First-principles data

m-zirconium oxide, nearest-neighbor Cl(O)–Hᵢ pair, charge -1, spin 1/2, on the O site with 3 Zr at a mean 2.09 Å, about C1 symmetry, nucleus: Zr with 6 O at 2.04 to 2.38 Å, 1 H at 2.11 Å and 1 Cl at 2.73 Å, 3.56 Å from the atom with the most spin / hybrid DFT (HSE06) (remark: hardly checked against measurements for such a metal; much of the isotropic part may be the PAW potential's error; the isotropic part is numerically unsure by about 3 MHz; the orbital term is left out, and may be large; the isotropic part lacks core polarization) / ⁹¹Zr isotropic hyperfine coupling constant 4.48 MHz